Computed values

formula	symmetry	system	method	result
zirconium palladium silicide (ZrPdSi2)	R-3m	-	HSE	lowest Γ-point phonon frequency excluding acoustic modes (imaginary reported as negative) 149.5 1/cm
rubidium magnesium antimonide (RbMgSb)	P4/nmm	at 1 GPa	r²SCAN	lowest Γ-point phonon frequency excluding acoustic modes (imaginary reported as negative) 65.75 1/cm; average high-frequency dielectric constant 6.518; mean long-wavelength refractive index 2.553